Computed values

Crystal & Symmetry & Case & Theory & Theoretical smallest valence-to-conduction band gap at the same k-point [eV] \\
\hline
Mg₂Zn₃S₅ (112̄0) surface & R3m & film 5.8 angstroms in thickness & r²SCAN & 3.388 \\